Formula; Case; Functional; Remark; log10 of the equilibrium fractional coverage by the intact molecule at 250 °C, ignoring reactions
OH-terminated amorphous SiO2 (4.1 OH nm⁻²); (diethylamino)trimethylsilane adsorbed, cell footprint 1.45 nm², gas pressure set to 10 Pa; transition-state theory on optB88-vdW//r²SCAN+rVV10; "not checked against measurements; one patch of a glass that a learned potential made; the slab has a lower form"; -3.3